Crystal; Space group; System; Functional; Result
Au3Ag2Sn3; #193; -; r²SCAN; "density of states within about 0.4 eV of the Fermi level 0.329 states/eV per atom; elastic constant C11 108.8 GPa; elastic constant C12 76.73 GPa; elastic constant C13 49.31 GPa; elastic constant C33 118.3 GPa; elastic constant C44 0.04 GPa"
Cd4FeOSe4; #82; neutral H interstitial defect, 30-atom cell, from the pure elements; GGA-PBEsol; formation energy 0.1 eV